First-principles data

- Pt5RuTi2 (Pbam, #55), neutral Ti antisite on the Ru site, 32-site supercell: r²SCAN density of states within about 0.4 eV of the Fermi level 0.541 states/eV per atom
- AlGa2CoIr2Ti3 (Amm2, #38): DFT-LDA magnetic moment 0.01 μB/atom
- PdAg3 (Pmmn), (100) surface, 4.7 Å film: PET-OMat-S (machine-learned potential) surface energy 0.86 J/m2
- Al6Sb5As (P-62m, #189): r²SCAN density 5.197 g/cm³, mean distance to the nearest neighbour 2.734 Å, lattice constant a 7.051 Å, lattice constant c 6.274 Å, mean distance from As to its 6 nearest neighbours 2.662 Å, mean distance from Sb to its 6 nearest neighbours 2.864 Å
- TiTaW (P3m1): rev-vdW-DF2 density of states within about 0.4 eV of the Fermi level 1.160 states/eV per atom
- SnAl2I4Br2 (P1, #1): r2SCAN+D3(BJ) formation energy -0.95 eV/atom
- NbVO4(001) (I41/a, #88), thickness t = 5.1 Å: r²SCAN (remark: doubtful: the cells may differ in a second way, such as a distortion that only some of them made, so their differences needn't come from the stated change) surface energy 0.67 J/m2
- Rh2La3 (R-3, #148), neutral Rh-site vacancy, 30-atom supercell, Rh-rich conditions: BEEF-vdW (remark: doubtful: it includes the strain energy of another functional's geometry) formation energy 1.91 eV